First-principles data

Within r²SCAN+rVV10, clean beta-phase Ga2O3(010) substrate after WF6 adsorption (molecularly adsorbed at 0.73 per nm²) (remark: the surface is metastable, as it has a lower form; at best metastable, as a reacted form is lower in r2SCAN+rVV10; a bond of the surface opens) is found to have a surface distortion energy of 4.53 eV, a deformation energy of the adsorbate of 4.57 eV, an interaction term of the adsorption energy, with adsorbate and surface in their deformed geometries of -11.86 eV and an adsorption energy contribution from nonlocal vdW correlation of -0.45 eV.
gaseous SnF(OH)2 (name: fluorodihydroxotin) was studied in ωB97M-V//ωB97X-D3(BJ), where its Sn 5s character of the excess-electron orbital in the relaxed anion equals 35 %, its O 2p character of the excess-electron orbital in the relaxed anion equals 26 %, its Sn 5p character of the excess-electron orbital in the relaxed anion equals 26 %, its F 2p character of the excess-electron orbital in the relaxed anion equals 6 % and its r_rms of the extra electron's orbital in the relaxed anion equals 1.9 Å.
the reactant complex of the gas-phase oxidative addition NiCl2 + SiH4 → NiH(SiH3)Cl2 (triplet) was studied in ωB97M-V//ωB97X-D3(BJ) (remark: not checked against measurements), where its ΔH(298 K) relative to separated reactants equals -25.4 kJ/mol.
atomic Cl adsorbed on bare bixbyite In2O3(111) (coverage 0.56 per nm²) was studied in r²SCAN+rVV10, where its Bader net charge on the adsorbed molecule or its fragments equals -0.67 e, its change in vacuum level on adsorption equals 0.17 eV and its magnitude of the net Hirshfeld spin moment on the adsorbate equals 0.00 μB.
Within LAK on r²SCAN geometries, an O atom (neighbours Zn at 2.00 Å (which has 4 O), In at 2.03 Å (6 O), In at 2.09 Å (5 O); 3.78 Å from the defect) at an O vacancy (charge 0; the missing O was bonded to 3 In; nearest metals In at 1.9 Å, In at 2.1 Å, In at 2.4 Å, Ga at 3.3 Å and Ga at 3.6 Å) in reduced-density amorphous InGaZnO4 (ρ = 4.75 g cm⁻³) (remark: such values missed their lab check; a learned potential made the glass) is found to have a C_Q (e²qQ/h) of ¹⁷O of 3.53 MHz and an electric field gradient asymmetry parameter of 0.49.
Within r²SCAN + a Boltzmann size-effect model, Ni2B [I4/mcm] ((001) top surface, current along [100], single crystal with fully diffuse surfaces) (remark: not checked against measurements; its bulk resistivity comes from a calculation that missed its lab check) is found to have an electrical resistivity as a 5 nm thin film at 295 K of 15.9 μΩ·cm, an electrical resistivity as a 10 nm thin film at 295 K of 13.2 μΩ·cm and an electrical resistivity as a 20 nm thin film at 295 K of 11.4 μΩ·cm.
Within HISS, fluorine substituting for oxygen in amorphous indium gallium zinc oxide (In:Ga:Zn = 1:3:2) (on a threefold-coordinated O site with Ga (1.84, 1.85 Å) and Zn (1.99 Å) neighbors in the pristine host) (remark: a learned potential made the glass; not checked against measurements; one site in one model) is found to have an energy change on filling the oxygen vacancy from ½F2 (charge 0 before and +1 after, Fermi level at the conduction band edge, negative if favourable) of -3.50 eV and an energy change on filling the oxygen vacancy from ½F2 (charge +2 before and +1 after, Fermi level at the conduction band edge, negative if favourable) of -5.35 eV.
Al-site Si in wurtzite aluminium nitride (1E20 defects/cc, defect charge +1, free-carrier scattering off) was studied in HSE06 (partly with r²SCAN force constants) + T-matrix and Boltzmann transport (remark: the same calculation in r2SCAN missed its lab check on dopants that give free carriers), where its mode-averaged phonon scattering rate at 2 THz due solely to defect-induced mass disorder equals 0.00020 ns⁻¹, its mode-averaged phonon scattering rate at 3 THz due solely to defect-induced mass disorder equals 0.0010 ns⁻¹, its mode-averaged phonon scattering rate at 4 THz due solely to defect-induced mass disorder equals 0.0036 ns⁻¹, its mode-averaged phonon scattering rate at 6 THz due solely to defect-induced mass disorder equals 0.026 ns⁻¹, its mode-averaged phonon scattering rate at 8 THz due solely to defect-induced mass disorder equals 0.18 ns⁻¹ and its mode-averaged phonon scattering rate at 12 THz due solely to defect-induced mass disorder equals 0.26 ns⁻¹.
Within DFT-LDA, tetragonal (P42/nmc) Hf0.5Zr0.5O2 with La on 3.12% of the cation sites and Ta on 3.12% of the cation sites (stress-free, one quasi-random Hf15Zr15LaTaO64 cell) (remark: the same calculation in r2SCAN+rVV10 missed its lab check) is found to have a total energy difference with respect to the polar Pca2_1 polymorph of 33.8 meV per formula unit.
gaseous Sn(O2CH)2⁺ (doublet, cation of: bis(formato)tin) was studied in ωB97X-D3(BJ), where its length of the shortest bond between central Sn and ligand O equals 2.103 Å, its largest Sn–O separation between centre and ligand equals 2.167 Å, its smallest angle between two Sn–O bonds at the same Sn atom equals 61 degrees and its max. bond angle O-Sn-O equals 145 degrees.
the gas-phase dissociation ZnCl(OiPr)⁺ → ZnCl⁺ + OiPr was studied in ωB97M-V//ωB97X-D3(BJ) (remark: not checked against measurements; the ion is at best metastable), where its dissociation energy D_0 equals 3.09 eV.
F substituting for O in amorphous HfO2 sandwiched between Ru(0001) electrodes (in a-HfO2, 9.1 Å from the outermost atomic plane of the electrode at interface 1, coordinated by 3 Hf, 10.5×10¹³ cm⁻²) was studied in HSE06 hybrid DFT (remark: one site in one model; run without spin), where its charge state adopted at the electrode's Fermi energy equals 1 e, its defect-to-electrode electron transfer (Bader charge analysis) equals 0.38, its length of the shortest bond formed by the F atom, with Hf equals 2.1 Å and its QTAIM atomic charge of F equals -0.81 e.